Calculated properties

| formula | case | method | remark | smallest-magnitude principal value of the ¹⁷O hyperfine tensor [MHz] | ¹⁷O A-tensor eigenvalue of intermediate magnitude [MHz] | ¹⁷O A-tensor eigenvalue of largest magnitude [MHz] | core spin-polarisation contribution to A_iso(¹⁷O) [MHz] |
|---|---|---|---|---|---|---|---|
| alpha-quartz silica | silicon-site gold, charge -2, spin 1/2, about C1 symmetry, nucleus: O with 1 Si at 1.55 Å and 1 Au at 2.38 Å, 2.38 Å from the atom with the most spin | DFT-HSE06 | - | -21.3 | -21.4 | -51.0 | 7.81 |
| w-aluminum nitride | oxygen-vacancy pair (O_N–V_Al), charge -1, spin 1/2, about C1 symmetry, nucleus: O with 3 Al at 1.81 to 1.82 Å, part of the defect, 3.56 Å from the atom with the most spin | DFT-HSE06 | - | 0.07 | 0.99 | 1.01 | 0.08 |
| corundum (alumina) | carbon-vacancy pair (C_Al–V_Al), charge -1, spin 1/2, about C1 symmetry, nucleus: O with 4 Al at 1.86 to 2.05 Å, 2.32 Å from the atom with the most spin | DFT-HSE06 | - | -5.18 | -5.23 | -69.1 | 17.4 |
| ferroelectric orthorhombic hafnium oxide | oxygen divacancy (V_O–V_O), charge +1, spin 1/2, on the O site with 3 Hf at a mean 2.10 Å and the O site with 4 Hf at a mean 2.18 Å, about C1 symmetry, nucleus: O with 4 Hf at 2.12 to 2.29 Å, 2.12 Å from the atom with the most spin | DFT-HSE06 | the electron may be partly the host's own | -8.26 | -8.32 | -13.5 | 1.21 |